| formula | case | functional | remark | reactive adsorption energy from the gas (negative if exothermic) [eV] |
|---|---|---|---|---|
| HfCl4 adsorbate on a hydroxylated Y2O3(111) surface (bixbyite structure) with a bridging OH coverage of 3.1 per nm² | coverage 0.52 per nm², reacted: split into HfCl3 (on O and Y) and Cl (on Y), 1 Hf-Cl bond opened | RPBE-D3//r2SCAN+rVV10 | not checked against measurements; other products may be lower | -4.31 |